First-principles data

| Crystal | System | Method | Remark | O K-edge XAS peak cross-section (1st of 3 peaks) [Mb] | σ_abs at O K-edge peak 2 of 3 [Mb] | O K-edge XANES peak cross-section (peak 3 of 3) [Mb] |
|---|---|---|---|---|---|---|
| indium zinc oxide (amorphous, 2 In per 1 Zn) | O atom (neighbours In at 2.08 Å (which has 4 O), In at 2.22 Å (6 O), In at 2.25 Å (6 O), In at 2.31 Å (5 O)), defect-free, melt-quenched sample 8, broadened by 1 eV, energy scale aligned to the experimental peak of ZnO | r2SCAN with half a core hole | not checked against measurements; a learned potential made the glass | 1.13 | 0.93 | 0.46 |